formula, system, method, remark, shortest bond from adsorbate Al to surface N [Å]
AlCl3 adsorbed on TiN(111) terminated by a NH monolayer that continues the N sublattice, 1.08 intact molecules per nm², rev-vdW-DF2, an idealized termination; a bond of the surface opens, 1.87